{"formula": "MnZn", "sg": "Fd-3m", "xc": "r2SCAN meta-GGA", "shear modulus [GPa]": 38, "elastic modulus [GPa]": 100}